{"compound": "MnAs2O6", "space_group": "P-31m, no. 162", "method": "r2SCAN+U", "average volume per atom [Å³ per atom]": 10.5}
{"compound": "lithium scandium hafnium nitride LiScHf2N4", "space_group": "I-4m2, no. 119", "method": "r²SCAN", "bulk modulus B [GPa]": 216}
{"compound": "neodymium iron aluminum oxide Nd2FeAlO6", "space_group": "P2_1/m, no. 11", "method": "r2SCAN+U", "heat of formation [eV per atom]": -3.21}
{"compound": "dysprosium gallium antimonide DyGaSb2", "space_group": "Cmcm, no. 63", "method": "r²SCAN", "remark": "4f moments left out", "net magnetization [μB/atom]": 0.00}
{"compound": "barium beryllium hafnium oxide Ba2Be2HfO6", "space_group": "R-3m, no. 166", "method": "r²SCAN", "ρ [g/cm^3]": 6.41, "E_hull (compound itself excluded from the hull) [meV/atom]": 29, "cohesive energy of the solid [eV per atom]": 6.42}
{"compound": "Fe3C-type Pd3Si", "method": "PBE", "theoretical band gap [eV]": 0.00}
{"compound": "Na4EuSi2Te6", "space_group": "C2/m, no. 12", "method": "PBE", "net magnetization [μB/atom]": 0.54}
{"compound": "CsCu2ICl2", "space_group": "P2_1/m, no. 11", "method": "HSEsol", "heat of formation [eV per atom]": -1.08}
{"compound": "Pb2Sb2Te5", "space_group": "P-3m1, no. 164", "method": "r2SCAN+rVV10", "heat of formation [eV per atom]": -0.28}
{"compound": "actinium niobium oxide AcNbO4", "space_group": "I4_1/a, no. 88", "method": "r²SCAN", "ρ [g/cm^3]": 6.94, "cohesive energy of the solid [eV per atom]": 6.98}
{"compound": "strontium gold antimonide Sr2AuSb", "space_group": "Fm-3m, no. 225", "method": "r²SCAN", "net magnetization [μB/atom]": 0.00}
{"compound": "scandium vanadium silicide Sc2V3Si4", "space_group": "P2_1/c, no. 14", "method": "r²SCAN", "ρ [g/cm^3]": 4.42, "E_hull (compound itself excluded from the hull) [meV/atom]": -52, "cohesive energy of the solid [eV per atom]": 5.30, "density of states at the Fermi energy [per eV per atom]": 0.45}